Al2 C1 N1 Ti4 [No. 164] by DFT (PBEsol) => lattice parameter along the a axis 3.006 angstrom, c-axis length 13.55 angstrom
luzonite Al0.25Ga0.75As by r2SCAN meta-GGA => lattice parameter along the a axis 5.670 angstrom